When NiCu17P9 [I-4m2] is calculated with r2SCAN meta-GGA, the magnetic moment is 0.00 μB/atom.